With r2SCAN+rVV10, we obtain for ScRu2Sb (Fm-3m) a net magnetic moment μ of 0.0 μB/atom.
Calculations on ScCo2B2 (I4/mmm) with PBE yield a net magnetic moment μ of 0.0 μB/atom.
With r2SCAN, we obtain for Rb$_{2}$Hf$_{2}$O$_{5}$ (C2/m, no. 12) a net magnetic moment μ of 0.0 μB/atom.
With r2SCAN, we obtain for Li7Si2 (P6/mmm) a net magnetic moment μ of 0.0 μB/atom.
Calculations on LiGa$_{2}$SbO$_{6}$ (Pmn2$_{1}$, no. 31) with r2SCAN yield a net magnetic moment μ of 0.0 μB/atom.
Calculations on KTh2Te6 (I4/mmm) with vdW-DF-cx yield a net magnetic moment μ of 0.0 μB/atom.
With r2SCAN, we obtain for Os$_{2}$Ir$_{3}$PtBe$_{3}$ (I4mm, no. 107) a net magnetic moment μ of 0.0 μB/atom.
Calculations on BaMgSnBi (I4/mmm) with r2SCAN+rVV10 yield a net magnetic moment μ of 0.0 μB/atom.
Calculations on TlOH (P213) with r2SCAN+rVV10 yield a net magnetic moment μ of 0.0 μB/atom.
Calculations on ordered Rb$_{0.5}$Na$_{0.5}$MgF$_{3}$ (R3, no. 146) with PBEsol yield a net magnetic moment μ of 0.0 μB/atom.
With r2SCAN, we obtain for powellite (calcium molybdate) a net magnetic moment μ of 0.0 μB/atom.
With r2SCAN+rVV10, we obtain for trigonal bismuth(III) phosphate a net magnetic moment μ of 0.0 μB/atom.
Calculations on delta-tantalum oxynitride with HSE06+D3 yield a net magnetic moment μ of 0.0 μB/atom.
Calculations on antimony oxybromide (Pcca, no. 54) with r2SCAN yield a net magnetic moment μ of 0.0 μB/atom.
Calculations on LiPdPt$_{2}$B (P-62m, no. 189) with r2SCAN+rVV10 yield a net magnetic moment μ of 0.0 μB/atom.
Calculations on Li$_{2}$GeP$_{2}$ (Fdd2, no. 43) with r2SCAN yield a net magnetic moment μ of 0.0 μB/atom.
Calculations on Li$_{3}$Pd$_{2}$H$_{2}$F (I4/mmm, no. 139) with r2SCAN yield a net magnetic moment μ of 0.0 μB/atom.
Calculations on Na$_{6}$YBi$_{3}$ (Immm, no. 71) with r2SCAN+rVV10 yield a net magnetic moment μ of 0.0 μB/atom.
With r2SCAN, we obtain for Li3PdHF2 (P3m1) a net magnetic moment μ of 0.0 μB/atom.
With r2SCAN, we obtain for LaYIr$_{2}$P$_{2}$ (Imm2, no. 44) a net magnetic moment μ of 0.0 μB/atom.
Calculations on Ba$_{2}$Rh$_{3}$Ir (R-3m, no. 166) with r2SCAN yield a net magnetic moment μ of 0.2 μB/atom.
Calculations on RbBaAs (P6$_{3}$/mmc, no. 194) with r2SCAN+rVV10 yield a net magnetic moment μ of 0.0 μB/atom.
Calculations on Cs$_{2}$Sn$_{2}$O$_{3}$ (P2$_{1}$, no. 4) with r2SCAN yield a net magnetic moment μ of 0.0 μB/atom.
Calculations on RuPdAl$_{2}$ (P4/mmm, no. 123) with r2SCAN yield a net magnetic moment μ of 0.0 μB/atom.